Computed values

AgW5, film, in (010) orientation,, film thickness ~14 Å, {100}-oriented with respect to the parent cubic axes | r²SCAN | calculated energy gap: 0.00 eV
MgCaSrP2, film, in (110) orientation,, about 8 Å thick, orientation given in the ordered crystal's axes, with cadmium in place of the outermost calcium | HISS | calculated energy gap: 1.81 eV
Sn3Se2S4 [P-1], sheet, 2 layers | r2SCAN+D3(BJ) | calculated energy gap: 1.57 eV
tetragonal RhCr8 [I4/mmm] | HISS | calculated energy gap: 0.00 eV
InGeTe3 [P-31m], sheet, 1 layer | HSE12 | calculated energy gap: 1.80 eV
(110) orthorhombic IrTi3O surface [Cmcm], 11.4 Å thick | HSE | calculated energy gap: 0.00 eV
monoclinic Rh9Sc2La [C2/m] | HSE | calculated energy gap: 0.00 eV
tetragonal RuCoW8Ta10 [I4/mmm] | HSE | calculated energy gap: 0.00 eV
Ir12SnGe3 [P-42m] | r2SCAN-L | calculated energy gap: 0.00 eV
monoclinic VSeSH [Pm] | HSE06+D3(BJ) | calculated energy gap: 1.45 eV
tetragonal Ni5AsTe2 [I4/mmm] | rMS-RPBEl | calculated energy gap: 0.00 eV
(101) tetragonal Mn5VTa4 surface [P4/mmm], 8.8 Å thick | GGA-PBEsol | calculated energy gap: 0.00 eV
(010) monoclinic Zn3CdS3Te surface [Cm], 4.0 Å thick | HSE12s | calculated energy gap: 3.79 eV
(11-20) rhombohedral SnPbSSe surface [R3m], 6.3 Å thick | DFT-LDA (remark: doubtful: the cells may differ in a second way, such as a distortion that only some of them made, so their differences needn't come from the stated change) | calculated energy gap: 0.58 eV
Ti4CSb2, film, in (001) orientation,, about 14 Å thick, orientation given in the ordered crystal's axes, with hafnium in place of the outermost titanium | optB88-vdW | calculated energy gap: 0.00 eV
orthorhombic TlNb5 [Cmmm] | HISS+SOC | calculated energy gap: 0.00 eV
LiAg2VS3Se [Cm] | HSEsol | calculated energy gap: 1.55 eV
(100) tetragonal Au2CaSi2 surface [I4/mmm], 12.9 Å thick | HSE | calculated energy gap: 0.00 eV
(11-20) B8 AlP surface, 8.9 Å thick | GGA-PBEsol | calculated energy gap: 0.00 eV; vs measured: bulk AlP (zincblende, F-43m): band gap = 2.4 eV (indirect)
LaY4 [R-3m], (0001) surface, 14.4 Å film | HSE | calculated energy gap: 0.00 eV
(001) monoclinic MoV10 surface [C2/m], 16.8 Å thick | HISS | calculated energy gap: 0.00 eV
LiCl, (110) film, about 12 Å thick, with Ag for the outermost Li | GGA-PBEsol | calculated energy gap: 1.86 eV
SrBe2N2 [I4/mcm] | r2SCAN+rVV10 | calculated energy gap: 2.35 eV
(10-10) hexagonal Sn3Ru2Ti3 surface [P-62m], 12.6 Å thick | HSE | calculated energy gap: 0.00 eV
hexagonal CuSrGe [P-6m2] | r²SCAN | calculated energy gap: 0.00 eV
(100) tetragonal NaCsPo surface [P4/nmm], 5.4 Å thick | HSEsol | calculated energy gap: 2.06 eV
(10-10) trigonal IrNaS2 surface [P-3m1], 15.7 Å thick | HSEsol | calculated energy gap: 1.16 eV
(11-20) trigonal In3AgLa2 surface [P3m1], 9.8 Å thick | DFT-LDA | calculated energy gap: 0.00 eV
monoclinic Zn2Cd2Te3S [Cm] | GGA-PBEsol | calculated energy gap: 0.23 eV
(001) orthorhombic Ti3Sc surface [Pmmn], 15.7 Å thick | HISS | calculated energy gap: 0.00 eV
(11-20) wurtzite CdO surface, 7.2 Å thick | r²SCAN | calculated energy gap: 1.02 eV; vs measured: bulk CdO (Fm-3m): optical gap = 2.3 eV (direct)
orthorhombic Sr2CsSbO5 [Immm] | HSE | calculated energy gap: 4.21 eV